First-principles data

| Formula | Functional | Conduction band offset of the second layer with respect to the first layer [eV] | Valence band offset of the first layer with respect to the second layer [eV] | Calculated band gap E$_g$ of the first layer [eV] | Calculated band gap E$_g$ of the second layer [eV] |
|---|---|---|---|---|---|
| GaAs$_{0.1875}$P$_{0.5}$Sb$_{0.3125}$/In$_{0.625}$Ga$_{0.375}$P, coherently strained to (001)-oriented GaAs | HSE06 with spin–orbit coupling | -0.310 | 0.574 | 1.481 | 1.745 |
| Cd$_{0.9375}$Mg$_{0.0625}$Te/Cd$_{0.25}$Mg$_{0.75}$Te, coherently strained to (001)-oriented CdTe | HSE06 with spin–orbit coupling | 0.630 | 0.439 | 1.359 | 2.429 |
| In$_{0.625}$Al$_{0.375}$As/In$_{0.9375}$Ga$_{0.0625}$P, coherently strained to (001)-oriented In$_{0.9375}$Ga$_{0.0625}$P | HSE06 with spin–orbit coupling | -0.051 | 0.305 | 1.158 | 1.412 |
| In$_{0.1875}$Ga$_{0.8125}$As$_{0.3125}$Sb$_{0.6875}$/In$_{0.375}$Ga$_{0.625}$As$_{0.3125}$Sb$_{0.6875}$, coherently strained to (001)-oriented InAs | HSE06 with spin–orbit coupling | -0.036 | 0.013 | 0.340 | 0.318 |